crystal & space group & case & method & computed band gap Eg [eV] \\
\hline
BaZn₂Si & #160 & - & HISS & 0.00 \\
Ir₅Pd & #6 & at 4 GPa & vdW-DF-cx & 0.00 \\